First-principles data

According to r²SCAN, tetragonal Mg3In2Bi in P4/mmm has a resistivity times mean free path along worst axis of 12.6 ×10⁻¹⁶ Ω m².

At the r²SCAN level, tetragonal HfTi4Zn5 in P4/mmm shows a resistivity times mean free path along worst axis of 55.0 ×10⁻¹⁶ Ω m².

According to r²SCAN, orthorhombic Ca7Sb3N2 in Cmmm has a resistivity times mean free path along worst axis of 104 ×10⁻¹⁶ Ω m².

At the r²SCAN level, orthorhombic SrCuGa2Si in Imm2 shows a resistivity times mean free path along worst axis of 34.4 ×10⁻¹⁶ Ω m².

At the r²SCAN level, Co6Ge2P in P-62m shows a resistivity times mean free path along worst axis of 56.7 ×10⁻¹⁶ Ω m² and a spin polarisation of current of 65 %.

At the r²SCAN level, orthorhombic Ba4In3Ga in Pmm2 shows a resistivity times mean free path along worst axis of 212 ×10⁻¹⁶ Ω m².

At the r²SCAN level, monoclinic Mg8Ir2Ga in C2/m shows a resistivity times mean free path along worst axis of 27.4 ×10⁻¹⁶ Ω m².

At the r²SCAN level, Zr5Cu4Al in P4/mmm shows a resistivity times mean free path along worst axis of 22.8 ×10⁻¹⁶ Ω m² and a spin polarisation of current of -21 %.

At the r²SCAN level, La3Pd2Cu in P4/mmm shows a resistivity times mean free path along worst axis of 20.9 ×10⁻¹⁶ Ω m².

At the r²SCAN level, orthorhombic TaPt2Cu in Pmmn shows a resistivity times mean free path along worst axis of 17.3 ×10⁻¹⁶ Ω m².

At the r²SCAN level, tetragonal Li2Mn2As2H in I4/mmm shows a resistivity times mean free path along worst axis of 37.7 ×10⁻¹⁶ Ω m².

According to r²SCAN, rhombohedral RhPd2Cu in R3m has a resistivity times mean free path along worst axis of 9.73 ×10⁻¹⁶ Ω m² and a spin polarisation of current of 5 %.

At the r²SCAN level, TiNiIrZn in I-4m2 shows a resistivity times mean free path along worst axis of 51.2 ×10⁻¹⁶ Ω m².

According to r²SCAN, BaLaAuSi3 in Fmmm has a resistivity times mean free path along worst axis of 42.4 ×10⁻¹⁶ Ω m².

At the r²SCAN level, orthorhombic Sm2Co3Ga9 in Cmcm shows a resistivity times mean free path along worst axis of 40.7 ×10⁻¹⁶ Ω m².

At the r2SCAN+rVV10 level, GeTeSe in Pmm2 shows a resistivity times mean free path along worst axis of 52.1 ×10⁻¹⁶ Ω m².